{"compound": "S-adsorbed Ge(100) (θ = 3.1 S/nm², clean starting surface: p(2×2), buckled dimers)", "system": "surface area of 1.28 nm² per cell", "method": "r²SCAN+rVV10", "remark": "a rebuilt layer, which a real surface needn't reach; this method missed its lab check on level shifts", "shift of the vacuum level from the unmodified surface (against the potential deep in the slab) [eV]": 0.89}